We ran DFT-PBEsol on Rb2ZnF2I2 (I4/mmm) and found that its wavenumber of the lowest-lying optical phonon at the Brillouin zone centre (negative if imaginary) is -169.8 cm^-1.

When WPtNi2Al4 (R3m, No. 160) is calculated with EAM (force field), the wavenumber of the lowest-lying optical phonon at the Brillouin zone centre (negative if imaginary) is 11.52 cm^-1.

When HfSn2TiS8 (C2/m, No. 12) is calculated with PET-OMAD-S (machine-learned potential), the wavenumber of the lowest-lying optical phonon at the Brillouin zone centre (negative if imaginary) is 36.16 cm^-1.

When Ti3InO (Cmcm, No. 63) is calculated with MACE-MPA-0 (machine-learned potential), the wavenumber of the lowest-lying optical phonon at the Brillouin zone centre (negative if imaginary) is 66.55 cm^-1.

We ran PET-OMAD-S (machine-learned potential) on MgAgCl3 (P21/m, No. 11) and found that its wavenumber of the lowest-lying optical phonon at the Brillouin zone centre (negative if imaginary) is 20.79 cm^-1.

When Pt3AgNi4 (P2/m, No. 10) is calculated with PET-OMat-S (machine-learned potential), the wavenumber of the lowest-lying optical phonon at the Brillouin zone centre (negative if imaginary) is 61.86 cm^-1.

When MgLa4Ag2Zn (R-3m) is calculated with DFT-PBEsol, the wavenumber of the lowest-lying optical phonon at the Brillouin zone centre (negative if imaginary) is 39.19 cm^-1.

When TaAg5 (P-62m, No. 189) is calculated with EAM (force field), the wavenumber of the lowest-lying optical phonon at the Brillouin zone centre (negative if imaginary) is 57.38 cm^-1.

When InScB2N4 (I-42m, No. 121) is calculated with MACE-MPA-0 (machine-learned potential), the wavenumber of the lowest-lying optical phonon at the Brillouin zone centre (negative if imaginary) is 193.7 cm^-1.

When Mg3BN3 (P4/mmm, No. 123) (under biaxial strain of +0.75% in the (100) plane) is calculated with DFT (r2SCAN), the wavenumber of the lowest-lying optical phonon at the Brillouin zone centre (negative if imaginary) is 151.0 cm^-1.

We ran MACE-MPA-0 (machine-learned potential) on ScRh4Al3 (R-3m) and found that its wavenumber of the lowest-lying optical phonon at the Brillouin zone centre (negative if imaginary) is 123.5 cm^-1.

When VWAs2 (Pmc21, No. 26) is calculated with DFT-PBEsol, the wavenumber of the lowest-lying optical phonon at the Brillouin zone centre (negative if imaginary) is 109.5 cm^-1.